Simulation summary

With HSE06 hybrid DFT, we obtain for the P_Si–N_O center in hafnon (hafnium orthosilicate) (charge +1, spin 1/2, about Cs symmetry, nucleus: Si with 4 O at 1.62 to 1.63 Å, 4.05 Å from the atom with the most spin) (remark: the isotropic part lacks core polarization) a principal ²⁹Si hyperfine value (smallest in size) of 0.67 MHz, a principal ²⁹Si hyperfine value (middle in size) of 1.20 MHz and a principal ²⁹Si hyperfine value (largest in size) of 1.28 MHz.
With HSE06 hybrid DFT, we obtain for the Sb_Si–Au_Si center in diamond cubic elemental silicon (charge +1, spin 1/2, about Cs symmetry, nucleus: Si with 4 Si at 2.35 to 2.36 Å, 3.77 Å from the atom with the most spin, mean of 2 alike) (remark: the ground state is unsure; the isotropic part lacks core polarization) a principal ²⁹Si hyperfine value (smallest in size) of -13.0 MHz, a principal ²⁹Si hyperfine value (middle in size) of -13.6 MHz and a principal ²⁹Si hyperfine value (largest in size) of -27.2 MHz.
Calculations on the Na_i–Al_Si center in α-quartz silicon dioxide (space group P3221) (charge +1, spin 1/2, about C1 symmetry, nucleus: Si with 4 O at 1.60 to 1.62 Å, 3.57 Å from the atom with the most spin) with HSE06 hybrid DFT (remark: HSE06, which gave the structure, may spread the hole too far; the isotropic part lacks core polarization) yield a principal ²⁹Si hyperfine value (smallest in size) of 9.59 MHz, a principal ²⁹Si hyperfine value (middle in size) of 10.4 MHz and a principal ²⁹Si hyperfine value (largest in size) of 11.1 MHz.
With HSE06 hybrid DFT, we obtain for a pair made of a substitutional vanadium impurity at the Si site and a substitutional Mg impurity at the Si site in 4H-carborundum (space group P63mc) (4H polytype, charge -2, spin 1/2, on the quasi-cubic site of Si and the quasi-cubic site of Si, about C1 symmetry, nucleus: Si with 4 C at 1.86 to 1.89 Å, 3.07 Å from the atom with the most spin, mean of 2 alike) (remark: the isotropic part lacks core polarization) a principal ²⁹Si hyperfine value (smallest in size) of -29.9 MHz, a principal ²⁹Si hyperfine value (middle in size) of -30.3 MHz and a principal ²⁹Si hyperfine value (largest in size) of -35.0 MHz.
Calculations on the Zn_Si defect in zincblende Si0.5Ge0.5 (an ordered alloy, charge 0, spin 1, about C3v symmetry, nucleus: Si with 4 Ge at 2.37 to 2.41 Å, 2.37 Å from the atom with the most spin, mean of 3 alike) with HSE06 hybrid DFT (remark: probably depends on the cell's size; the isotropic part lacks core polarization) yield a principal ²⁹Si hyperfine value (smallest in size) of 1.83 MHz, a principal ²⁹Si hyperfine value (middle in size) of 3.37 MHz and a principal ²⁹Si hyperfine value (largest in size) of 4.46 MHz.
Calculations on Ge on Si's site next to Ge on Si's site in beta-Si3N4 (space group P63/m) (charge -1, spin 1/2, about C1 symmetry, nucleus: Si with 4 N at 1.70 to 1.75 Å, 3.15 Å from the atom with the most spin) with HSE06 hybrid DFT (remark: this charge is never the stable one; the isotropic part lacks core polarization) yield a principal ²⁹Si hyperfine value (smallest in size) of -19.1 MHz, a principal ²⁹Si hyperfine value (middle in size) of -19.1 MHz and a principal ²⁹Si hyperfine value (largest in size) of -22.3 MHz.